Formula	Space group	Method	Result
RbNbOI4	No. 5	rev-vdW-DF2	mass per unit volume 4.95 g/cm3; decomposition energy ΔEd (compound minus competing phases) 14 meV per atom
AcBiTe	I4/mmm	r²SCAN	mass per unit volume 8.73 g/cm3; decomposition energy ΔEd (compound minus competing phases) -75 meV per atom; E_coh 4.13 eV per atom; D(EF) 0.10 per eV per atom